Calculated properties

Ni<sub>3</sub>Pd<sub>13</sub>(001) surface (space group Amm2, no. 38) was studied in r2SCAN, where its surface formation energy equals 1.8 J/m2.
The (211) surface of CaIrGe3 (space group Pm-3n) was studied in r2SCAN, where its surface formation energy equals 1.1 J/m2.
Within r2SCAN, the (011) surface of SrLaZnTaO6 (space group P21) (remark: may be polar) is found to have a surface formation energy of 1.7 J/m2.
The (11-23) surface of Mg4Zn2As2Te3 (space group P63/mmc) was studied in r2SCAN+rVV10 (remark: perhaps lowered by a distortion), where its surface formation energy equals 0.7 J/m2.